First-principles data

magnesium lead sulfide (Mg₂PbS₃) (P3̄m1, no. 164) by DFT (LDA) (remark: doubtful: it includes the strain energy of another functional's geometry) → ΔEf -1.29 eV/atom
Ga₂S₂Se (I4₁md, no. 109) by DFT-PBEsol → ΔEf -0.64 eV/atom
Li₂SiSSe₂ (Cmc2₁, no. 36) by DFT-PBEsol → ΔEf -0.93 eV/atom
K₂Ba₂AsP (P4̄m2, no. 115) by PET-OMat-S (machine-learned potential) → ΔEf -0.72 eV/atom
lanthanum zirconium zinc antimonide (LaZrZn₂Sb₂) (P3̄m1, no. 164) by r2SCAN+SOC → ΔEf -0.50 eV/atom
Ga₄PAs₂Bi (Amm2, no. 38) by rev-vdW-DF2 → ΔEf -0.17 eV/atom
LaPtSbO₆ (P312, no. 149) by DFT-r2SCAN → ΔEf -1.96 eV/atom
ordered CdS₀.₈₇₅Se₀.₁₂₅ (P3m1, no. 156) by DFT-r2SCAN → ΔEf -0.82 eV/atom
magnesium mercury zinc telluride (MgHgZn₂Te₄) (P3m1, no. 156) by PET-OMat-S (machine-learned potential) → ΔEf -0.48 eV/atom
Hf-Pt-Rh-In compound HfPtRhIn (F4̄3m, no. 216) by DFT-HSE06 → ΔEf -0.95 eV/atom
Al4AsP3 (P3m1) by DFT (LDA) → ΔEf -0.59 eV/atom
AgHg2BSe4 (Pmn21) by DFT-PBEsol → ΔEf -0.14 eV/atom
Ti-Pt-Al compound TiPtAl₅ (P4/mmm, no. 123) by DFT-HSE06 → ΔEf -0.61 eV/atom
CuC₂N₂S₂ (C2/m, no. 12) by DFT-HSE06 (remark: doubtful: it includes the strain energy of another functional's geometry) → ΔEf 0.28 eV/atom
Zn₂HgSbI₃ (Pm, no. 6) by DFT-r2SCAN → ΔEf -0.50 eV/atom
Au-Cu-In compound Au₂CuIn (I4/mmm, no. 139) by DFT (LDA) (remark: doubtful: it includes the strain energy of another functional's geometry) → ΔEf -0.11 eV/atom
ScGe₂TaO₆ (Amm2, no. 38) by LAK (remark: doubtful: it includes the strain energy of another functional's geometry) → ΔEf -2.52 eV/atom
potassium cadmium antimonide (KCd₄Sb₃) (P4/mmm, no. 123) by r2SCAN+SOC → ΔEf -0.25 eV/atom
SrNiGeN (P4/nmm) by DFT-r2SCAN → ΔEf -0.66 eV/atom
cesium magnesium phosphide (CsMg₄P₃) (P4/mmm, no. 123) by MACE-MPA-0 (machine-learned potential) → ΔEf -0.66 eV/atom
rubidium gold chloride (Rb₂AuCl) (Cmcm, no. 63) by MS2 (remark: doubtful: it includes the strain energy of another functional's geometry) → ΔEf -1.07 eV/atom
Al₂SeSCl₂ (P1̄, no. 2) by rVV10 → ΔEf -1.35 eV/atom
HfNb3PdIn (P1) by PET-OMat-S (machine-learned potential) → ΔEf -0.18 eV/atom
scandium indium oxide (Sc₃InO) (Pm3̄m, no. 221) by r2SCAN+rVV10 → ΔEf -1.67 eV/atom
Mg-Ta-Ru compound MgTaRu₂ (P4/mmm, no. 123) by MACE-MPA-0 (machine-learned potential) → ΔEf -0.36 eV/atom
BaNa2Y (P4/mmm) by DFT (LDA) (remark: doubtful: it includes the strain energy of another functional's geometry) → ΔEf 0.31 eV/atom
CaBeSe2 (Cm) by mBEEF (remark: doubtful: it includes the strain energy of another functional's geometry) → ΔEf -1.35 eV/atom
In3AlP3As (Amm2) by DFT-r2SCAN → ΔEf -0.45 eV/atom
Au2Bi2O2SSe (P4mm) by BEEF-vdW → ΔEf -0.54 eV/atom
Cu2SiS2Se (Imm2) by DFT-PBEsol → ΔEf -0.43 eV/atom
Mg-Zr-Zn compound MgZrZn₂ (P4/mmm, no. 123) by DFT-r2SCAN → ΔEf -0.22 eV/atom
silver aluminum gallium oxide (Ag₃Al₂GaO₆) (C2/m, no. 12) by DFT-PBEsol → ΔEf -1.77 eV/atom